Computed values

amorphous mixed oxide of indium, gallium and zinc in the atomic proportions 1:1:2, H atom (neighbours Ga at 1.79 Å (which has 3 O), In at 1.92 Å (4 O); nearest O at 2.75 and 2.82 Å) at an O vacancy holding one H (charge 0; as H on metal; the missing O was bonded to 1 In, 1 Ga and 1 Zn; nearest metals In at 2.0 Å, Zn at 2.2 Å, Ga at 2.4 Å, Zn at 3.1 Å and Zn at 3.2 Å)
functional: LAK on r2SCAN geometries
remark: not checked against measurements; a learned potential made the glass; it may ionize in a larger cell; this form is never the stable one in HSE06
isotropic ¹H HFCC: 0.9 MHz
¹H A-tensor principal value (smallest by absolute value): -8.0 MHz
intermediate-magnitude principal value of the ¹H hyperfine tensor: -9.3 MHz
principal value of A(¹H) with the largest magnitude: 19.9 MHz

anatase titanium dioxide (#141), Zn_{Ti} defect, charge -1, spin 1/2, about C2v symmetry, nucleus: Zn with 6 O at 2.01 to 2.21 Å, part of the defect, 2.21 Å from the atom with the most spin
functional: DD-PBE0 on HSE06 geometries
remark: this charge is never the stable one
zinc-67 nuclear quadrupole coupling constant (NQCC): 11.9 MHz
N↑ − N↓ in the atom's Voronoi cell: 0.001 electrons

silicon, Au_{Si}-Se_{Si}, charge +1, spin 1, about C3v symmetry, nucleus: Si with 4 Si at 2.35 to 2.36 Å, 5.92 Å from the atom with the most spin, mean of 6 alike
functional: r2SCAN on HSE06 geometries
remark: the ground state is unsure; the isotropic part lacks core polarization
isotropic hyperfine interaction with the ²⁹Si nucleus: -12.9 MHz
silicon-29 dipolar hyperfine coupling constant (A∥ − A_iso)/2: -2.37 MHz

unsupported 8-cation-layer HfO2 (112) slab cleaved from the tetragonal P42/nmc phase, indexed on a 3.6 × 3.6 × 5.2 Å cell, with 1 × (O replaced by NH) on each face per 36 Å² cell
functional: r2SCAN+rVV10
remark: not checked against measurements; the bare film is only metastable; it may have no barrier to the lower form; only metastable
ΔE_rxn of the bare slab with NH3, evolving H2O, per O exchanged for NH (negative if exothermic): 0.739 eV

an extra Ag atom in hydrogenated amorphous carbon (a-C:H) with 36% H, charge 0, mean over cells
functional: PBEsol on r2SCAN geometries
remark: not checked against measurements; the glass is a bond-switching model; charge or spin leaves the guest in some cells; an electronic state is unsure; may be too low, as a lower state was found; a lower path may be missing
ΔE‡ for 10 Å migration from the lowest-energy site: 1.15 eV

rutile tin dioxide (#136), Pt_{Sn} defect, net spin 1 μB at charge +1 and 0 μB at charge 0
functional: DD-r2SCAN
remark: such values missed their lab check
relaxation energy in charge state +1, from the equilibrium geometry of charge state 0: 0.72 eV
SHR in charge state +1, from the geometry of charge state 0: 12
effective phonon energy at charge +1, +1/0 configuration coordinate: 50 meV
relaxation energy in charge state 0, from the equilibrium geometry of charge state +1: 0.78 eV
SHR in charge state 0, from the geometry of charge state +1: 13
effective phonon energy at charge 0, +1/0 configuration coordinate: 54 meV

gallium antimonide, Sb_{Ga} defect, in its lowest form at each charge
functional: HSE06
remark: not checked against measurements
thermodynamic transition level ε(+2/+1) relative to the valence band maximum at a hydrostatic volumetric strain of -1.5%: 0.356 eV
thermodynamic transition level ε(+2/+1) relative to the valence band maximum at a hydrostatic volumetric strain of +1.5%: 0.345 eV
CTL (+2/+1) referenced to the valence band edge, -2% in-plane biaxial strain on (001): 0.268 eV
CTL (+2/+1) referenced to the valence band edge, +2% in-plane biaxial strain on (001): 0.194 eV
thermodynamic transition level ε(+2/+1) relative to the valence band maximum, uniaxial stress along [110] giving -1% strain: 0.288 eV
thermodynamic transition level ε(+2/+1) relative to the valence band maximum, uniaxial stress along [110] giving +1% strain: 0.310 eV

amorphous mixed oxide of indium, gallium and zinc in the atomic proportions 1:3:2, O atom (of a hydroxyl; neighbours Ga at 1.88 Å (which has 4 O), In at 2.14 Å (5 O); H at 1.007 Å; 1.01 Å from the defect) at interstitial H (charge +1; as a hydroxyl; nearest metals Ga at 2.4 Å, In at 2.7 Å, In at 2.7 Å, Ga at 3.0 Å and Zn at 3.3 Å), 1 eV broadening, energy scale calibrated to ZnO's measured peak
functional: r2SCAN with half a core hole
remark: such values missed their lab check; a learned potential made the glass
X-ray absorption onset E_onset at the O K edge (0.25 Mb criterion): 533.36 eV
centroid energy of the O K-edge absorption spectrum between 528 and 548 eV: 540.47 eV
O K-edge XAS peak position (only peak): 540.3 eV